r2SCAN+rVV10 run on hexagonal TiReSe4 (#187) (remark: doubtful: the cells may be in different spin or electronic states, so their differences needn't come from the stated change) finished: average DOS within approximately ±0.2 eV of the Fermi level = 0.470 states/eV per atom
PBE run on Sr2ZrRuO6 (I4/m), +1.6% uniaxial strain along [001] finished: total magnetic moment per atom = 0.20 μB per atom